Computed values

Crystal  Space group  Case  Method  Remark  Result
FeVTi₂  P4/mmm, No. 123  manganese dopant on a vanadium site, on 1 of 8 sublattice sites  PET-OMat-S (machine-learned potential)  -  substitution energy -0.77 eV
Cr3Si-type AlMo₃  -  magnesium dopant on an aluminum site, on 1 of 8 sublattice sites  DFT (PBEsol)  -  substitution energy 1.89 eV
Ni₄IrCa₂Sb₃  C222, No. 21  arsenic dopant on an antimony site (4-fold site), on 1 of 9 sublattice sites  DFT (r2SCAN)  -  density of states within about 0.4 eV of the Fermi level 0.808 states/eV per atom
tristrontium dibismuthide (Sr₃Bi₂)  R3̄c, No. 167  (0001) surface plane, thickness t = 10.8 Å  r2SCAN+SOC  doubtful: it includes the strain energy of another functional's geometry  surface energy 0.44 J/m²
MnSc₆As₂(101̄0) surface  P6̄2m, No. 189  thickness t = 6.2 Å  r2SCAN+rVV10  -  calculated band gap 0.00 eV
Cr₂Ti₂HfN₅  R3m, No. 160  zirconium dopant on a titanium site (site 1 of 2), on 1 of 8 sublattice sites  DFT (PBEsol)  -  substitution energy 0.33 eV
BiZnTi₆  Pm3̄, No. 200  neutral bismuth-on-zinc antisite defect, 32-atom simulation cell  DFT (r2SCAN)  -  density of states within about 0.4 eV of the Fermi level 1.336 states/eV per atom
ilmenite-type magnesium metasilicate  -  tantalum dopant on a magnesium site, on 1 of 8 sublattice sites  DFT (r2SCAN)  -  net spin moment of the cell 3 μB